Relaxed structures from a DFT study of interstitial H near the interface of SiO2 on relaxed Si0.25Ge0.75(001)

They can include metastable forms and reference structures, such as a clean host or a free molecule. Learned potentials proposed many of the starting structures, and made any amorphous part.

A periodic cell (Ge140H9O144Si132, charge +1), relaxed in HSE06:
425
Lattice="11.2212 11.2212 0 -11.2212 11.2212 0 0.0683 0.5976 30.4881" pbc="T T T"
O -0.655 5.579 0.112
O -0.66 16.804 0.111
O -0.084 0.306 0.368
O -0.08 11.531 0.366
Ge 1.672 7.418 0.488
O -5.835 9.29 0.459
O 5.391 9.291 0.467
O -7.632 11.108 0.46
O 3.595 11.107 0.465
Ge -4.542 12.392 0.497
Ge 6.684 12.394 0.505
Ge 1.669 18.64 0.487
Si 4.8 4.822 0.727
Si -4.532 6.376 0.74
Si 4.799 16.043 0.723
Si -4.53 17.596 0.742
Si 0.974 1.473 0.805
Si -1.132 10.367 0.829
Si 10.086 10.362 0.831
Si 0.981 12.696 0.803
Si -1.581 4.499 0.894
Si -1.579 15.72 0.896
Si -5.333 8.368 1.72
Si 5.891 8.366 1.726
Si -8.458 11.592 1.82
Si 2.766 11.592 1.823
Ge 2.905 5.811 1.874
Ge -5.55 14.151 1.928
Ge 5.671 14.154 1.929
Ge 2.905 17.032 1.871
Ge 0.102 8.638 1.964
Ge -2.876 11.41 2.027
Ge 8.347 11.408 2.032
Ge 0.1 19.857 1.965
Ge -0.159 3.037 2.099
Ge -0.154 14.259 2.096
Ge -2.901 5.749 2.331
Ge -2.899 16.968 2.334
Ge 1.46 4.401 3.332
Ge -6.932 7.272 3.276
Ge 4.29 7.27 3.28
Ge -4.161 9.817 3.319
Ge 7.061 9.816 3.325
Ge -9.638 10.021 3.313
Ge 1.584 10.022 3.314
Ge -7.055 12.831 3.327
Ge 4.168 12.833 3.329
Ge 1.461 15.623 3.331
Ge -1.361 7.276 3.426
Ge -1.361 18.496 3.429
Ge -1.512 1.606 3.509
Ge -1.511 12.828 3.504
Ge -4.206 15.408 3.584
Ge 7.015 15.411 3.584
Ge 0.039 0.142 4.736
Si -8.309 8.623 4.749
Ge -5.631 11.308 4.677
Ge 5.591 11.309 4.68
Ge 0.038 11.364 4.734
Si 2.828 3.008 4.763
Ge -5.653 5.757 4.776
Ge 0.032 5.783 4.773
Ge 5.57 5.754 4.778
Si -2.744 8.613 4.833
Si 2.912 8.623 4.751
Si 8.479 8.612 4.836
Si 2.829 14.231 4.763
Ge 0.033 17.004 4.774
Si -2.784 2.94 4.989
Si -2.781 14.16 4.988
Ge 1.435 1.594 6.132
Ge -4.163 7.166 6.142
Ge 1.472 7.223 6.122
Ge 7.06 7.165 6.144
Si -6.988 9.977 6.147
Si 4.232 9.978 6.149
Ge 1.434 12.817 6.13
Ge 1.474 18.443 6.122
Si -1.361 4.382 6.197
Si 4.179 4.371 6.164
Si -1.36 9.988 6.16
Si 9.863 9.987 6.163
Ge -4.225 12.705 6.183
Ge 6.995 12.707 6.187
Si -1.36 15.602 6.197
Si 4.178 15.596 6.163
Ge -5.591 8.597 7.537
Ge 5.631 8.598 7.536
Ge -8.373 11.377 7.542
Ge 2.847 11.38 7.542
Ge -5.632 14.186 7.544
Ge 5.587 14.191 7.544
Ge 0.027 2.984 7.566
Ge -2.763 5.763 7.575
Ge 2.823 5.773 7.561
Ge 0.024 8.6 7.556
Ge -2.754 11.344 7.576
Ge 8.468 11.344 7.577
Ge 0.028 14.206 7.568
Ge -2.76 16.984 7.576
Ge 2.823 16.995 7.563
Ge 0.027 19.819 7.557
Ge -1.383 1.58 8.989
Ge 1.439 4.361 8.998
Ge -7 7.2 8.972
Ge -1.397 7.204 8.998
Ge 4.219 7.203 8.968
Ge -4.164 9.949 8.992
Ge -9.764 9.971 8.996
Ge 1.452 9.976 8.993
Ge 7.056 9.952 8.992
Ge -7.019 12.806 9.003
Ge -1.384 12.801 8.988
Ge 4.197 12.815 9.002
Ge -4.17 15.551 8.978
Ge 1.439 15.581 9.001
Ge 7.051 15.553 8.98
Ge -1.392 18.422 9
Ge -0.01 5.745 10.392
Si -2.793 8.588 10.399
Si 2.853 8.59 10.386
Ge -5.582 11.38 10.392
Ge 0.024 11.381 10.409
Ge 5.641 11.393 10.384
Si -8.382 14.216 10.399
Si -2.754 14.19 10.385
Si 2.837 14.22 10.406
Si 8.467 14.19 10.385
Ge -5.611 16.979 10.363
Ge -0.008 16.963 10.399
Ge 5.609 16.976 10.371
Si -2.788 19.809 10.395
Si 2.854 19.803 10.393
Ge 0.025 22.598 10.406
Ge 1.441 7.164 11.745
Si -6.978 9.961 11.744
Si -1.415 9.966 11.732
Si 4.233 9.984 11.728
Si -1.414 21.187 11.733
Si -1.404 4.336 11.768
Ge -4.196 7.176 11.77
Ge -9.764 12.83 11.795
Ge -4.139 12.815 11.785
Ge 1.45 12.836 11.8
Ge 7.078 12.822 11.788
Si -7.012 15.597 11.75
Si -1.406 15.551 11.775
Si 4.214 15.593 11.762
Ge -4.198 18.402 11.763
Ge 1.451 18.372 11.756
Ge -2.801 5.72 13.148
Ge -0.042 8.553 13.087
Ge -8.317 11.374 13.141
Ge 2.907 11.393 13.143
Ge -5.572 14.281 13.145
Ge -2.805 16.945 13.146
Ge -0.043 19.764 13.079
Ge 0.007 3.004 13.208
Ge 2.822 5.724 13.185
Ge -5.643 8.568 13.187
Ge 5.59 8.607 13.155
Ge -2.736 11.364 13.183
Ge 8.484 11.366 13.179
Ge 0.008 14.235 13.227
Ge 5.654 14.281 13.161
Ge 2.827 16.935 13.205
Ge 1.386 9.976 14.412
Ge 1.395 21.17 14.414
Ge -1.386 7.092 14.544
Ge -1.388 18.31 14.545
Ge 4.106 7.255 14.576
Ge -4.122 9.899 14.568
Ge 7.084 9.924 14.575
Ge -6.872 12.821 14.56
Ge -1.389 12.816 14.647
Ge 4.338 12.829 14.573
Ge 9.83 12.826 14.635
Ge 4.131 18.413 14.64
Ge 1.43 4.359 14.702
Ge 1.452 15.56 14.725
Ge -4.244 15.677 14.68
Ge 6.997 15.679 14.688
Si -2.709 8.516 15.942
Si 2.651 8.626 15.917
Si -2.715 19.745 15.924
Si 2.645 19.81 15.928
Ge 0.074 22.553 15.929
Ge -5.472 11.338 15.981
Ge 0.09 11.348 15.963
Ge 5.756 11.371 15.993
Si -8.38 14.049 15.999
Si 2.895 14.096 16.04
Si 8.423 14.239 16
Si -2.804 14.252 16.006
Ge 0.003 5.814 16.133
Ge 5.562 6.021 16.074
Ge 0.013 17.035 16.122
Ge 5.561 17.145 16.148
Ge -7.459 10.363 17.033
Ge 3.77 10.389 17.038
Si -0.894 9.493 17.106
Si -9.198 12.054 17.113
Si 2.05 12.101 17.128
Si -0.918 20.73 17.106
Si 4.073 4.474 17.18
Si 0.835 7.826 17.246
Si -3.915 12.662 17.316
Si 7.207 12.772 17.348
Si 0.809 19.047 17.262
Si -4.16 7.38 17.434
Si 7.07 7.404 17.437
Si 4.262 15.52 17.386
Ge -1.314 4.2 17.497
Ge -1.305 15.428 17.486
H -5.857 14.894 17.801
H -0.286 3.161 17.973
H -0.301 14.375 17.973
O -2.686 12.05 18.227
O 8.4 12.13 18.309
O -3.466 6.268 18.383
O -3.495 17.475 18.37
O 3.318 5.021 18.517
O -4.716 8.543 18.469
O 6.509 8.551 18.473
H -7.248 10.045 18.512
H 3.968 10.021 18.506
Si 5.544 13.897 18.542
O 3.279 16.288 18.494
O -1.336 21.176 18.635
O -1.278 9.875 18.669
Si -5.495 13.621 18.718
O -9.38 12.039 18.772
O 1.856 12.066 18.783
O 1.03 7.713 18.897
O -6.927 12.927 18.9
O 0.994 18.92 18.909
O 4.358 12.847 18.979
Si -2.33 5.504 19.234
Si -2.344 16.712 19.21
Si -2.145 11.036 19.377
Si 9.01 11.088 19.386
O 0.907 5.247 19.647
Si -8.339 12.828 19.715
Si 2.928 12.822 19.734
O 0.884 16.44 19.663
Si 2.37 4.621 19.786
O -1.268 6.613 19.776
Si 2.38 15.858 19.772
O -1.295 17.812 19.784
O 2.218 3.046 19.885
O 2.293 14.279 19.907
O 6.238 14.405 19.911
Si 0.329 6.729 19.974
Si -4.541 9.164 19.955
Si 6.666 9.157 19.97
O -3.492 10.392 20.01
Si 0.308 17.92 19.982
O 7.725 10.366 20.062
O -5.012 14.278 20.075
O -3.059 4.832 20.52
O -5.977 9.717 20.49
O 5.22 9.686 20.497
O -1.212 11.817 20.46
O 9.982 11.835 20.465
O -3.08 15.993 20.472
O -4.044 8.031 21.012
O 7.144 7.992 21.006
Si 6.716 15.487 20.988
O 5.589 16.643 21.042
O -7.988 12.22 21.146
Si -4.482 15.456 21.056
O -5.628 16.586 21.066
O 3.01 5.125 21.157
O 3.19 12.197 21.18
O 2.987 16.4 21.151
O 4.022 7.496 21.288
O 4.02 18.757 21.277
O 0.677 7.167 21.481
O 0.647 18.383 21.484
Si 4.249 5.963 21.728
Si -6.764 9.018 21.736
Si 4.443 8.99 21.747
Si 4.242 17.217 21.708
Si 10.592 11.483 21.936
Si -0.64 11.467 21.951
O -10.232 11.492 22.144
O 3.145 9.818 22.205
O -8.059 9.855 22.189
O -1.163 9.961 22.173
O 0.965 11.445 22.206
O -1.111 21.19 22.181
Si 2.575 11.333 22.385
Si -8.631 11.366 22.359
O 6.854 14.716 22.383
O -4.281 14.736 22.462
Si -4.264 8.007 22.621
Si 6.952 7.994 22.618
O -5.648 8.825 22.918
O 5.564 8.8 22.926
O -1.308 12.475 23.015
O 9.95 12.479 23.022
Si 0.525 6.92 23.07
Si 0.517 18.138 23.073
O -4.33 6.493 23.158
O -4.322 17.705 23.177
O 4.227 5.803 23.33
O 8.182 8.679 23.349
O 4.227 17.056 23.313
O -0.188 5.51 23.385
O -3.045 8.667 23.394
O -0.183 16.722 23.392
Si -1.535 9.154 23.508
Si -1.529 20.38 23.5
O -0.43 8.025 23.729
O -0.444 19.236 23.737
O 1.957 7 23.794
O -8.09 11.905 23.782
O 3.124 11.861 23.811
O 1.949 18.229 23.792
Si 6.589 14.272 23.906
Si -4.606 14.277 23.974
O 5.226 13.433 24.059
O -5.984 13.457 24.075
O 7.754 13.245 24.336
Si 9.362 13.191 24.346
O -1.338 14.688 24.345
O -1.327 3.468 24.353
O -3.463 13.232 24.413
Si -1.851 13.183 24.361
Si 3.222 6.306 24.501
Si 3.218 17.53 24.489
Si -1.073 5.011 24.643
Si -1.066 16.225 24.649
Si -4.044 5.927 24.655
Si -4.029 17.157 24.68
O -2.445 5.842 24.819
O -1.539 10.094 24.782
O 6.576 15.644 24.785
O -4.631 15.655 24.841
O -2.43 17.07 24.832
O -1.561 21.305 24.784
Si -7.115 12.617 24.868
Si 4.105 12.602 24.87
O 2.804 16.24 25.347
O 2.8 5.027 25.369
O 3.961 7.391 25.434
O 3.944 18.611 25.437
O -4.689 6.989 25.705
O 6.551 7.008 25.719
O -1.339 12.453 25.708
O 9.831 12.451 25.706
O -8.01 13.679 25.677
O 3.215 13.672 25.673
O -6.461 11.585 25.944
O -0.249 5.172 26.012
Si -0.963 10.913 26.006
Si 10.229 10.917 26.002
O 4.768 11.586 25.957
O -0.242 16.37 26.019
O 0.645 10.751 26.117
O 0.619 21.991 26.107
Si 3.226 3.882 26.414
Si -6.022 7.597 26.436
Si 5.208 7.602 26.443
Si 3.228 15.102 26.401
O -5.993 9.164 26.858
O 5.237 9.165 26.87
O -6.563 15.416 27.083
O 4.657 15.423 27.073
Si -6.708 10.585 27.212
Si 4.527 10.588 27.225
O -1.62 10.313 27.356
O 9.585 10.313 27.357
O -8.313 10.433 27.363
O 2.923 10.428 27.388
Si -9.794 11.024 27.492
Si 1.442 11.018 27.506
O 2.19 3.837 27.623
Si -0.49 5.082 27.597
O 2.19 15.057 27.61
Si -0.486 16.294 27.604
O 5.018 6.715 27.782
O -9.893 12.598 27.791
O 1.336 12.593 27.795
O 5.017 17.941 27.782
O -1.992 5.584 27.954
O -1.989 16.797 27.957
O -0.277 3.556 28.137
O -0.271 14.771 28.151
Si -5.977 16.391 28.222
Si 5.242 16.394 28.217
O 0.583 6.087 28.287
O -4.418 15.983 28.345
O 6.801 15.986 28.342
O 0.584 17.306 28.289
Si 1.174 2.86 28.38
Si 1.185 14.079 28.38
Si -0.908 9.756 28.695
O 0.651 10.23 28.678
O -6.184 11.161 28.651
O 5.055 11.165 28.661
Si -0.915 20.976 28.692
O 0.642 21.454 28.666
O -0.869 19.379 28.849
O -0.867 8.159 28.856
Si -3.149 5.436 29.069
Si -3.147 16.654 29.072
Si 0.178 7.083 29.501
Si 0.176 18.305 29.499
O -3.688 6.831 29.744
H -3.79 13.546 29.741
H 7.438 13.545 29.748
O -6.697 16.208 29.656
O 4.523 16.208 29.652
O -3.686 18.05 29.746
O 1.553 2.823 29.941
O -1.716 10.383 29.937
O 9.503 10.378 29.938
O 1.571 14.042 29.939
O -2.55 4.482 30.253
Si -6.116 11.33 30.288
Si 5.113 11.332 30.297
O -2.549 15.701 30.258
H 2.748 9.032 30.441
H 2.744 20.256 30.44

A periodic cell (Ge140H9O144Si132, net moment 1 μB), relaxed in HSE06:
425
Lattice="11.2212 11.2212 0 -11.2212 11.2212 0 0.0683 0.5976 30.4881" pbc="T T T"
O -0.657 5.579 0.112
O -0.67 16.816 0.113
O -0.085 0.304 0.364
O -0.083 11.527 0.367
Ge 1.671 7.416 0.491
O -5.833 9.289 0.451
O 5.392 9.289 0.464
O -7.63 11.106 0.454
O 3.593 11.104 0.469
Ge -4.541 12.391 0.495
Ge 6.682 12.395 0.508
Ge 1.668 18.64 0.487
Si 4.8 4.82 0.727
Si -4.531 6.376 0.739
Si 4.799 16.044 0.721
Si -4.529 17.594 0.742
Si 0.974 1.47 0.802
Si -1.133 10.362 0.835
Si 10.085 10.359 0.826
Si 0.98 12.692 0.799
Si -1.581 4.497 0.895
Si -1.579 15.722 0.899
Si -5.333 8.369 1.716
Si 5.891 8.364 1.725
Si -8.457 11.589 1.815
Si 2.763 11.591 1.827
Ge 2.906 5.809 1.875
Ge -5.55 14.149 1.928
Ge 5.668 14.155 1.931
Ge 2.905 17.033 1.87
Ge 0.102 8.636 1.968
Ge -2.877 11.41 2.027
Ge 8.347 11.405 2.03
Ge 0.098 19.856 1.965
Ge -0.158 3.034 2.097
Ge -0.152 14.259 2.091
Ge -2.901 5.748 2.332
Ge -2.902 16.967 2.337
Ge 1.458 4.399 3.333
Ge -6.931 7.274 3.273
Ge 4.29 7.269 3.28
Ge -4.164 9.818 3.318
Ge 7.059 9.816 3.324
Ge -9.639 10.021 3.311
Ge 1.582 10.022 3.318
Ge -7.056 12.829 3.325
Ge 4.165 12.833 3.33
Ge 1.46 15.623 3.33
Ge -1.363 7.275 3.429
Ge -1.363 18.495 3.43
Ge -1.512 1.604 3.507
Ge -1.511 12.83 3.501
Ge -4.209 15.407 3.587
Ge 7.013 15.412 3.586
Ge 0.039 0.142 4.736
Si -8.31 8.623 4.748
Ge -5.632 11.308 4.678
Ge 5.589 11.309 4.68
Ge 0.036 11.366 4.735
Si 2.827 3.006 4.763
Ge -5.654 5.76 4.776
Ge 0.03 5.782 4.776
Ge 5.568 5.753 4.781
Si -2.748 8.614 4.832
Si 2.912 8.622 4.753
Si 8.476 8.611 4.837
Si 2.824 14.232 4.763
Ge 0.032 17.002 4.774
Si -2.784 2.939 4.987
Si -2.782 14.159 4.987
Ge 1.434 1.594 6.134
Ge -4.165 7.17 6.144
Ge 1.47 7.222 6.125
Ge 7.058 7.165 6.147
Si -6.991 9.978 6.148
Ge 1.43 12.818 6.133
Ge 1.473 18.443 6.12
Si -1.363 4.381 6.197
Si 4.176 4.37 6.165
Si -1.364 9.989 6.16
Si 4.231 9.978 6.15
Si 9.862 9.986 6.162
Ge -4.226 12.705 6.185
Ge 6.993 12.707 6.186
Si -1.362 15.602 6.198
Si 4.173 15.6 6.159
Ge -5.594 8.6 7.54
Ge 5.629 8.598 7.539
Ge -8.374 11.378 7.545
Ge 2.844 11.381 7.543
Ge -5.634 14.186 7.546
Ge 5.581 14.195 7.537
Ge 0.026 2.985 7.568
Ge -2.765 5.765 7.575
Ge 2.821 5.772 7.563
Ge 0.02 8.602 7.555
Ge -2.757 11.345 7.579
Ge 8.467 11.344 7.576
Ge 0.024 14.206 7.572
Ge -2.762 16.982 7.579
Ge 2.82 16.996 7.565
Ge 0.027 19.818 7.555
Ge 1.437 4.361 9.002
Ge -7.004 7.204 8.974
Ge -1.399 7.205 9
Ge 4.217 7.202 8.971
Ge -9.767 9.97 8.994
Ge -4.169 9.954 8.998
Ge 1.448 9.976 8.994
Ge 7.056 9.951 8.993
Ge -7.021 12.808 9.007
Ge -1.389 12.802 8.993
Ge 4.195 12.819 8.998
Ge 9.835 12.801 8.988
Ge -4.173 15.551 8.983
Ge 1.436 15.583 9.004
Ge 7.04 15.556 8.973
Ge -1.391 18.422 9
Ge -0.011 5.747 10.394
Si -2.796 8.589 10.401
Si 2.848 8.588 10.386
Ge -5.583 11.386 10.402
Ge 0.02 11.38 10.412
Ge 5.638 11.397 10.379
Si -8.383 14.218 10.403
Si -2.759 14.19 10.392
Si 2.835 14.221 10.408
Si 8.454 14.193 10.372
Ge -5.615 16.978 10.369
Ge -0.011 16.964 10.404
Ge 5.605 16.98 10.372
Si -2.788 19.807 10.395
Si 2.852 19.809 10.397
Ge 0.025 22.596 10.404
Si -1.419 9.966 11.737
Si 4.233 9.987 11.718
Si -1.415 21.188 11.732
Si -1.422 4.336 11.751
Ge -4.204 7.183 11.774
Ge 1.444 7.16 11.753
Si -6.986 9.972 11.752
Ge -9.769 12.828 11.791
Ge -4.147 12.824 11.8
Ge 1.448 12.836 11.803
Ge 7.076 12.824 11.784
Si -7.015 15.598 11.761
Si -1.411 15.554 11.78
Si 4.21 15.597 11.764
Ge -4.194 18.399 11.762
Ge 1.448 18.377 11.758
Ge -2.806 5.723 13.144
Ge -0.046 8.55 13.088
Ge 5.586 8.607 13.138
Ge 2.904 11.386 13.141
Ge -0.043 19.771 13.084
Ge -0.011 3.01 13.179
Ge 2.824 5.726 13.201
Ge -5.646 8.58 13.194
Ge -8.313 11.396 13.156
Ge -2.74 11.364 13.189
Ge 8.482 11.369 13.176
Ge 0.003 14.232 13.229
Ge -5.576 14.29 13.167
Ge 5.652 14.282 13.159
Ge -2.818 16.936 13.157
Ge 2.823 16.94 13.21
Ge 1.391 9.963 14.416
Ge 1.394 21.181 14.416
Ge -1.391 7.09 14.548
Ge -1.394 18.312 14.539
Ge 4.143 7.247 14.58
Ge -4.135 9.915 14.584
Ge 7.081 9.922 14.558
Ge -6.882 12.844 14.594
Ge 4.336 12.826 14.568
Ge 9.835 12.827 14.624
Ge 4.124 18.424 14.644
Ge 1.42 4.33 14.682
Ge -1.392 12.816 14.652
Ge 1.444 15.564 14.725
Ge -4.248 15.681 14.714
Ge 6.995 15.679 14.687
Si -2.708 8.522 15.942
Si 2.661 8.601 15.911
Si -2.721 19.748 15.916
Si 2.644 19.827 15.937
Ge 0.078 22.565 15.935
Ge 0.089 11.339 15.957
Ge -5.466 11.364 16.003
Ge 5.754 11.364 15.983
Si -8.383 14.095 16.026
Si 2.892 14.095 16.033
Si -2.816 14.226 16.014
Si 8.428 14.238 15.995
Ge 0.019 5.801 16.115
Ge 5.534 5.996 16.123
Ge 0.001 17.037 16.122
Ge 5.557 17.149 16.143
Ge -7.465 10.391 17.037
Ge 3.766 10.38 17.026
Si 3.618 4.857 17.074
Si -0.885 9.485 17.114
Si -9.195 12.097 17.107
Si 2.049 12.096 17.118
Si -0.923 20.735 17.094
Si 0.843 7.803 17.243
Si 7.208 12.766 17.337
Si 0.803 19.05 17.255
Si -4.159 7.38 17.43
Si 7.057 7.408 17.424
Si -3.956 12.696 17.374
Si 4.263 15.516 17.379
Ge -1.306 4.203 17.49
Ge -1.321 15.424 17.48
H -5.788 15.068 17.937
H -0.287 3.161 17.976
H -0.301 14.387 17.973
O -2.706 12.046 18.244
O 8.393 12.124 18.307
O -3.472 6.259 18.375
O -3.476 17.506 18.364
O -4.713 8.537 18.472
O 6.509 8.567 18.461
H 3.97 10.026 18.497
H -7.267 10.068 18.518
Si 5.547 13.892 18.531
O 3.285 16.273 18.5
O -1.344 21.17 18.629
O 3.321 5.008 18.687
O -1.267 9.885 18.672
Si -5.514 13.806 18.686
O -9.371 12.095 18.763
O 1.857 12.067 18.775
O 1.038 7.668 18.893
O -6.941 13.046 18.863
O 0.985 18.913 18.903
O 4.36 12.846 18.975
Si -2.328 5.504 19.226
Si -2.355 16.712 19.208
Si -2.148 11.038 19.381
Si 9.008 11.083 19.381
O 0.872 5.221 19.749
Si 2.931 12.813 19.729
Si -8.309 12.862 19.71
O 0.891 16.431 19.662
O -1.279 6.625 19.772
Si 2.384 15.847 19.776
O -1.293 17.796 19.797
Si 2.343 4.603 19.911
O 2.299 14.269 19.925
O 6.243 14.4 19.901
O 2.187 3.028 20.037
Si 0.318 6.723 19.992
Si -4.532 9.153 19.959
Si 6.667 9.154 19.962
O -3.471 10.365 20.031
Si 0.308 17.91 19.978
O 7.727 10.364 20.07
O -4.952 14.166 20.153
O -3.056 4.829 20.514
O -5.968 9.702 20.499
O 5.22 9.677 20.496
O -1.208 11.813 20.471
O 9.988 11.833 20.455
O -3.103 16.002 20.462
O -4.042 8.008 21.01
O 7.142 7.983 20.994
Si 6.722 15.481 20.978
O 5.589 16.631 21.041
O -7.926 12.162 21.098
Si -4.476 15.403 21.066
O -5.656 16.507 21.099
O 3.195 12.171 21.17
O 2.988 16.395 21.155
O 2.957 5.13 21.292
O 4.053 7.47 21.3
O 4.026 18.748 21.289
O 0.65 7.215 21.491
O 0.656 18.376 21.479
Si -6.751 9.009 21.746
Si 4.454 8.972 21.747
Si 4.246 17.207 21.71
Si 4.255 5.937 21.77
Si 10.624 11.489 21.916
Si -0.636 11.466 21.958
O -10.2 11.508 22.112
O -8.044 9.842 22.214
O 3.151 9.797 22.208
O -1.161 9.963 22.192
O 0.972 11.434 22.213
O -1.07 21.195 22.176
Si -8.597 11.367 22.328
Si 2.582 11.314 22.379
O 6.86 14.708 22.374
O -4.21 14.757 22.504
Si -4.253 7.988 22.618
Si 6.965 7.994 22.607
O -5.631 8.811 22.926
O 5.58 8.802 22.926
O -1.293 12.478 23.027
O 9.984 12.482 23.01
Si 0.535 6.945 23.078
Si 0.524 18.136 23.066
O -4.328 6.473 23.157
O -4.301 17.71 23.177
O 8.199 8.691 23.32
O 4.232 17.041 23.316
O -0.183 5.534 23.388
O 4.272 5.832 23.38
O -3.026 8.629 23.394
O -0.178 16.722 23.394
Si -1.53 9.153 23.524
Si -1.511 20.385 23.485
O -0.434 19.235 23.733
O 1.974 7.01 23.79
O -0.404 8.049 23.77
O 3.137 11.849 23.803
O -8.069 11.929 23.752
O 1.955 18.225 23.789
Si 6.605 14.26 23.896
Si -4.576 14.285 23.995
O 5.247 13.413 24.055
O -5.961 13.472 24.082
O -1.303 3.472 24.34
O 7.78 13.242 24.319
Si 9.389 13.193 24.329
Si -1.837 13.185 24.374
O -1.334 14.694 24.358
Si 3.23 6.321 24.519
O -3.448 13.228 24.453
Si 3.222 17.526 24.486
Si -1.062 5.015 24.639
Si -4.041 5.914 24.654
Si -1.061 16.232 24.653
Si -4.02 17.164 24.682
O -2.441 5.833 24.824
O -1.573 10.1 24.795
O 6.585 15.628 24.783
O -2.42 17.083 24.843
O -1.554 21.305 24.775
Si -7.103 12.628 24.852
Si 4.116 12.594 24.861
O -4.613 15.661 24.868
O 2.793 5.038 25.377
O 2.804 16.241 25.351
O 3.947 18.609 25.434
O 3.946 7.406 25.472
O -4.687 6.976 25.704
O 6.55 7.018 25.715
O -1.308 12.456 25.718
O 9.852 12.454 25.693
O -8.001 13.686 25.666
O 3.228 13.673 25.657
O -6.463 11.586 25.932
O -0.244 5.172 26.013
Si -0.964 10.909 26.011
Si 10.24 10.917 25.99
O 4.77 11.583 25.96
O -0.234 16.377 26.023
O 0.643 10.719 26.117
O 0.63 21.984 26.099
Si 3.229 3.886 26.409
Si -6.018 7.595 26.43
Si 3.233 15.097 26.395
Si 5.215 7.608 26.455
O -5.986 9.164 26.848
O 5.252 9.17 26.886
O -6.561 15.424 27.081
O 4.659 15.423 27.073
Si -6.702 10.585 27.2
Si 4.529 10.588 27.229
O 9.594 10.318 27.348
O -1.62 10.319 27.366
O -8.306 10.428 27.359
O 2.926 10.42 27.389
Si -9.787 11.02 27.485
Si 1.442 11.003 27.502
O 2.196 3.83 27.621
Si -0.487 5.078 27.596
O 2.194 15.04 27.603
Si -0.482 16.289 27.606
O 5.039 6.72 27.795
O -9.888 12.594 27.784
O 1.331 12.581 27.778
O 5.019 17.943 27.78
O -1.988 5.58 27.955
O -1.985 16.791 27.96
O -0.274 3.551 28.133
O -0.269 14.763 28.145
Si -5.972 16.391 28.225
Si 5.243 16.396 28.215
O 0.586 6.081 28.29
O 6.803 15.987 28.341
O 0.587 17.295 28.299
Si 1.178 2.855 28.375
Si 1.185 14.065 28.37
O -4.414 15.974 28.352
O -6.179 11.161 28.642
Si -0.906 9.753 28.7
O 0.654 10.226 28.683
O 5.051 11.174 28.665
Si -0.909 20.977 28.682
O 0.649 21.452 28.66
O -0.863 19.378 28.835
O -0.865 8.155 28.852
Si -3.148 5.435 29.069
Si -3.143 16.649 29.075
Si 0.179 7.08 29.502
Si 0.175 18.305 29.499
O 4.524 16.209 29.65
O -3.685 6.831 29.743
H -3.789 13.545 29.739
H 7.43 13.544 29.746
O -6.696 16.206 29.656
O -3.682 18.045 29.747
O 1.555 2.817 29.936
O -1.715 10.374 29.944
O 9.508 10.375 29.93
O 1.573 14.024 29.929
O -2.55 4.48 30.253
Si -6.114 11.329 30.28
Si 5.112 11.333 30.301
O -2.545 15.696 30.26
H 2.746 9.03 30.441
H 2.741 20.255 30.438
